monoclinic HfO2, defect pair of fluorine incorporated on the oxygen sublattice and yttrium incorporated on the hafnium sublattice (FO–YHf), charge -1, spin 1/2, on the O site with 3 Hf at a mean 2.08 Å, about C1 symmetry, nucleus: Hf with 7 O at 2.04 to 2.26 Å, 5.65 Å from the atom with the most spin by HSE (remark: hardly checked against measurements for such a metal; the orbital term is left out, and may be large; the isotropic part lacks core polarization) => isotropic ¹⁷⁷Hf hyperfine coupling a 17.8 MHz, axial ¹⁷⁷Hf hyperfine coupling b (A∥ = a + 2b) -0.43 MHz